Simulation summary

## gaseous tin dichloride (SnCl2), Sn atom (bonded to 2 Cl), isolated molecular species
PBEsol ΔSCF on r²SCAN+rVV10 geometries results
core-level Sn 3d5/2 binding-energy shift (relative to Sn bonded to 4 C in gaseous SnMe4): 2.86 eV

## gaseous bis(1-dimethylamino-2-methyl-2-propoxo)tin (Sn(dmamp)2), Sn atom (bonded to 2 O and 2 N), isolated molecular species
RPBE ΔSCF on r²SCAN+rVV10 geometries results
core-level Sn 3d5/2 binding-energy shift (relative to Sn bonded to 4 C in gaseous SnMe4): -0.62 eV

## bare, unpassivated NiSi(010) (space group No. 62, Pnma setting, b shortest), Sn atom (bonded to 4 Cl, and to Si of the surface) of intact adsorbed SnCl4, adsorbate coverage of 0.89 per nm²
RPBE ΔSCF on r²SCAN+rVV10 geometries results
remark: not checked against measurements; the thin slab distorts; the surface is metastable, as it has a lower form; partly dissociated, with a bond stretched by over 18%; at best metastable, as a reacted form is lower
ΔBE(Sn 3d5/2) vs. Sn bonded to 4 Cl in gas-phase SnCl4, after adding the work function Φ of the adsorbate-free surface: -3.81 eV

## bare (110)-oriented tungsten surface, Sn atom (in C4H12N2Sn; bonded to 2 N, and to 4 W of the surface) of reacted Sn(NMe2)4 (split into C4H12N2Sn (on W) and 2 × C2H6N (on W)), adsorbate coverage of 0.88 per nm²
RPBE ΔSCF on r²SCAN+rVV10 geometries results
remark: not checked against measurements; other products may be lower
core-level Sn 3d5/2 binding-energy shift (relative to Sn bonded to 4 N in gaseous Sn(NMe2)4, after adding the adsorbate-free surface's work function): -1.45 eV

## pristine (110) facet of rutile-type SnO2, surface Sn atom (bonded to 6 O; 1.2 Å below the surface's top heavy atom; one of 6 alike)
HSE06 ΔSCF on r²SCAN+rVV10 geometries results
remark: its lab check passed, but had no case like this
Sn 3d5/2 chemical shift referenced to the substrate's own Sn 3d5/2 line: -0.64 eV

## gaseous tetrakis(ethylmethylamido)tin (Sn(NEtMe)4), Sn atom (bonded to 4 N), isolated molecule
r²SCAN ΔSCF on r²SCAN+rVV10 geometries results
core-level Sn 3d5/2 binding-energy shift (relative to Sn bonded to 4 C in gaseous SnMe4): 0.12 eV
initial-state part of the Sn 3d5/2 shift (relative to Sn bonded to 4 C in gaseous SnMe4): 0.44 eV
final-state (screening) part of the Sn 3d5/2 shift (relative to Sn bonded to 4 C in gaseous SnMe4): -0.32 eV

## gaseous tin tetrabromide (SnBr4), Sn atom (bonded to 4 Br), isolated molecule
RPBE ΔSCF on r²SCAN+rVV10 geometries results
core-level Sn 3d5/2 binding-energy shift (relative to Sn bonded to 4 C in gaseous SnMe4): 3.05 eV

## O(2×2)/Ru(0001) surface with hcp-site O at 1/4 ML coverage, Sn atom (bonded to O of the surface) of reacted SnCl4 (split into Cl3Sn (on O and Ru) and Cl (on Ru)), adsorbate coverage of 0.99 per nm²
r²SCAN ΔSCF on r²SCAN+rVV10 geometries results
remark: not checked against measurements; other products may be lower
ΔBE(Sn 3d5/2) vs. Sn bonded to 4 Cl in gas-phase SnCl4, after adding the work function Φ of the adsorbate-free surface: -3.14 eV
initial-state Sn 3d5/2 CLS vs Sn bonded to 4 Cl in SnCl4(g), after adding Φ of the adsorbate-free surface: -0.72 eV
core-hole screening part of ΔE_B(Sn 3d5/2) relative to Sn coordinated by 4 Cl in SnCl4(g), with the adsorbate-free work function Φ added: -2.42 eV

## OH-terminated amorphous InGaZnO4 (6.9 OH nm⁻²), Sn atom (bonded to 4 N, and to O of the surface) of intact adsorbed Sn(NMe2)4, adsorbate coverage of 0.86 per nm²
HSE06 ΔSCF on r²SCAN+rVV10 geometries results
remark: not checked against measurements; one small patch, and a learned potential made the glass; the surface is metastable, as it has a lower form; at best metastable, as a reacted form is lower
core-level Sn 3d5/2 binding-energy shift (relative to Sn bonded to 4 N in gaseous Sn(NMe2)4): 0.42 eV

## β-Si3N4(0001) termination carrying 6.0 NH2 + 6.0 NH per nm², Sn atom (in C6H18N3Sn; bonded to 3 N, and to N of the surface) of the adsorbed product of the step N-H* + Sn(NMe2)4 → N-Sn(NMe2)3* + HNMe2, adsorbate coverage of 0.67 per nm²
HSE06 ΔSCF on r²SCAN+rVV10 geometries results
remark: not checked against measurements; the product may have lower forms
core-level Sn 3d5/2 binding-energy shift (relative to Sn bonded to 4 N in gaseous Sn(NMe2)4): -0.86 eV

## clean CoSi2(111) surface with Si–Co–Si trilayer termination, Sn atom (bonded to 4 N, and to Co and Si of the surface) of intact adsorbed Sn(NMe2)4, adsorbate coverage of 0.91 per nm²
r²SCAN ΔSCF on r²SCAN+rVV10 geometries results
remark: not checked against measurements; partly dissociated, with a bond stretched by over 18%; at best metastable, as a reacted form is lower
core-level Sn 3d5/2 binding-energy shift (relative to Sn bonded to 4 N in gaseous Sn(NMe2)4, after adding the adsorbate-free surface's work function): -0.03 eV
initial-state part of the Sn 3d5/2 shift (relative to Sn bonded to 4 N in gaseous Sn(NMe2)4, after adding the adsorbate-free surface's work function): 2.33 eV
final-state (screening) part of the Sn 3d5/2 shift (relative to Sn bonded to 4 N in gaseous Sn(NMe2)4, after adding the adsorbate-free surface's work function): -2.36 eV

## bare (110)-oriented molybdenum surface, Sn atom (bonded to 4 N, and to 2 Mo of the surface) of intact adsorbed Sn(NMe2)4, adsorbate coverage of 0.89 per nm²
r²SCAN ΔSCF on r²SCAN+rVV10 geometries results
remark: not checked against measurements; at best metastable, as a reacted form is lower
core-level Sn 3d5/2 binding-energy shift (relative to Sn bonded to 4 N in gaseous Sn(NMe2)4, after adding the adsorbate-free surface's work function): -1.35 eV
initial-state part of the Sn 3d5/2 shift (relative to Sn bonded to 4 N in gaseous Sn(NMe2)4, after adding the adsorbate-free surface's work function): 0.96 eV
final-state (screening) part of the Sn 3d5/2 shift (relative to Sn bonded to 4 N in gaseous Sn(NMe2)4, after adding the adsorbate-free surface's work function): -2.31 eV